Computed values

α-aluminum oxide, complex of substitutional C on the O site and substitutional Zr on the Al site, charge 0, spin 1/2, about C1 symmetry, nucleus: Al with 5 O at 1.83 to 2.07 Å and 1 C at 1.94 Å, 1.94 Å from the atom with the most spin
functional: DD-PBE0 on HSE06 geometries
remark: the isotropic part lacks core polarization
²⁷Al Fermi contact coupling A_iso: -27.9 MHz
²⁷Al anisotropic hyperfine constant b (A∥ = a + 2b): 2.39 MHz

wurtzite aluminum nitride, complex of substitutional Y on the Al site and an Al vacancy, charge -1, spin 1, about Cs symmetry, nucleus: Al with 4 N at 1.78 to 1.92 Å, 3.14 Å from the atom with the most spin, mean of 2 alike
functional: PBEsol on HSE06 geometries
remark: the isotropic part lacks core polarization
²⁷Al Fermi contact coupling A_iso: -4.11 MHz
²⁷Al anisotropic hyperfine constant b (A∥ = a + 2b): 0.45 MHz